Calculated properties

Within r²SCAN+rVV10 with HSE06 band edges, Ia-3 Gd2O3(110) grown on Fm-3m NaCl(110) (remark: 4f levels left out) is found to have a band offset VBM(Gd2O3) − VBM(NaCl) of 0.299 eV and a band offset CBM(Gd2O3) − CBM(NaCl) of -0.995 eV.
an Al3Ir gate on Al2O3 was studied in DFT-r2SCAN (remark: a learned potential made the glass), where its work function of the metal surface exposed by separating the interface equals 4.12 eV and its unrelaxed work of adhesion equals 1.71 J/m^2.
Within HSE06 with spin-orbit coupling where it matters, at 300 K, Sn5O2(PO4)2 in P-1 is found to have a HSE06 electron DOS mass of 1.40 m0.
Within r²SCAN with HSE06 band edges, a film of VSi2 on InGaAs2(001) (remark: this method failed a lab check: a barrier's change between two contacts on one III–V crystal; this method failed a lab check: a barrier's change between two nitrides or other such compounds on Si or Ge) is found to have a φBn of -0.0366 eV and a φBp of 0.555 eV.
Within DFT-HSE06, As2BaP in #12 (carriers: holes) is found to have a smallest eigenvalue of the HSE06 hole effective mass tensor of 0.15 m0, a largest principal hole effective mass (HSE06) of 6.04 m0, a HSE06 hole DOS mass of 0.58 m0, an assured valence-band density of states effective mass at the HSE06 level of 0.58 m0, a valence band complexity factor Nv*K* from HSE06 of 2.8 and an assured hole complexity factor calculated with the HSE06 hybrid functional of 2.8.
Within r²SCAN+rVV10, an I4/mmm Ca2ZnN2(110)/I41/a CaWO4(101) stack is found to have a W_sep of 1.07 J/m^2, a shortest interfacial contact distance of 2.33 Å and an interfacial dipole energy of 1.17 eV.
Within r²SCAN+rVV10 with HSE06 band edges, C2/c Y2MoO6(100) grown on Pbca PdS2(001) is found to have a band offset VBM(Y2MoO6) − VBM(PdS2) of -1.51 eV and a band offset CBM(Y2MoO6) − CBM(PdS2) of 0.919 eV.
F-43m SiGe(110) on Fm-3m CaS(100), fit 2 was studied in r²SCAN+rVV10, where its W_sep equals 0.448 J/m^2, its shortest interfacial contact distance equals 2.40 Å and its interfacial dipole energy equals 2.02 eV.
Within r²SCAN+rVV10 with HSE06 band edges, a vertical PtSe2/ZrNI heterostructure of monolayers (remark: this method failed a lab check: barrier for holes) is found to have a band offset VBM(ZrNI) − VBM(PtSe2) of 0.404 eV.
P63/mmc SrAgP(0001) grown on P63/mmc Al5C3N(0001) was studied in r²SCAN+rVV10 with HSE06 band edges, where its band offset VBM(SrAgP) − VBM(Al5C3N) equals 2.42 eV and its band offset CBM(SrAgP) − CBM(Al5C3N) equals 1.06 eV.
Within r²SCAN+rVV10, a Fm-3m LaS(100)/Pm-3m ZrIr3(100) stack is found to have a W_sep of 3.55 J/m^2, a shortest interfacial contact distance of 3.02 Å and a work function of LaS minus that of ZrIr3 of -2.95 eV.
Within r²SCAN+rVV10 with HSE06 band edges, a Fd-3m YIr2(110) contact to F-43m InP(110) (remark: this method failed a lab check: a barrier's change between two metals on one substrate) is found to have a φBn of 0.372 eV and a φBp of 1.01 eV.
a Pm-3m MgPd(100)/Pca21 ZrO2(100) stack was studied in r²SCAN+rVV10, where its shortest interfacial contact distance equals 2.01 Å and its interfacial dipole energy equals -0.900 eV.
Within r²SCAN+rVV10 with HSE06 band edges, R3c BiAlO3(11-20) grown on I-42d CuInS2(110) is found to have a band offset VBM(BiAlO3) − VBM(CuInS2) of -2.18 eV and a band offset CBM(BiAlO3) − CBM(CuInS2) of 0.315 eV.
the interface of In0.1875Al0.8125As0.8125Sb0.1875 with AlAs grown on In0.1875Al0.8125As0.8125Sb0.1875(001) was studied in HSE06 + spin-orbit coupling, where its band offset CBM(AlAs) − CBM(In0.1875Al0.8125As0.8125Sb0.1875) equals -0.250 eV, its band offset VBM(In0.1875Al0.8125As0.8125Sb0.1875) − VBM(AlAs) equals 0.215 eV, its calculated Eg(In0.1875Al0.8125As0.8125Sb0.1875) equals 1.75 eV and its calculated Eg(AlAs) equals 1.72 eV.
Fm-3m CaO(100) grown on I-42d CdSiAs2(110) was studied in r²SCAN+rVV10 with HSE06 band edges, where its band offset VBM(CaO) − VBM(CdSiAs2) equals -1.28 eV and its band offset CBM(CaO) − CBM(CdSiAs2) equals 2.58 eV.
Within HSE06 + spin-orbit coupling, AlAs0.5625P0.4375/AlAs on GaAs(001) is found to have a band offset CBM(AlAs) − CBM(AlAs0.5625P0.4375) of 0.210 eV, a band offset VBM(AlAs0.5625P0.4375) − VBM(AlAs) of -0.152 eV, a calculated Eg(AlAs0.5625P0.4375) of 1.91 eV and a calculated Eg(AlAs) of 1.97 eV.
Within HSE06 with r²SCAN's spin-orbit shift, a vertical Mg(OH)2/In2Se3-tet heterostructure of monolayers is found to have a calculated Eg(In2Se3-tet) of 1.50 eV and a calculated Eg(Mg(OH)2) of 4.69 eV.
Within r²SCAN+rVV10 with HSE06 band edges, a P63/mmc Hf(10-10) contact to Pnma Rb2ZnCl4(011) (remark: this method failed a lab check: a barrier's change between two metals on one substrate) is found to have a φBn of 1.44 eV and a φBp of 4.52 eV.
an I4/mmm TiAl3(101)/R-3c AlF3(11-20) stack was studied in r²SCAN+rVV10 (remark: this method failed a lab check: work of separation), where its W_sep equals 0.699 J/m^2.
P-3m1 CaCd2As2(0001) on R-3m TlSbTe2(0001) was studied in r²SCAN+rVV10 with HSE06 band edges, where its band offset VBM(CaCd2As2) − VBM(TlSbTe2) equals -0.164 eV and its band offset CBM(CaCd2As2) − CBM(TlSbTe2) equals 0.630 eV.
Within DFT-r2SCAN, HfTiC2 in R-3m is found to have a formation energy of -0.99 eV/atom.
Within DFT-r2SCAN, the (0001) surface of Y2N in R-3m is found to have a surface energy per unit area of 0.95 J/m^2.
a Fd-3m ScNi2(100)/Fm-3m TiC(100) stack was studied in r²SCAN+rVV10, where its W_sep equals 3.11 J/m^2, its shortest interfacial contact distance equals 2.00 Å and its work function of ScNi2 minus that of TiC equals -0.257 eV.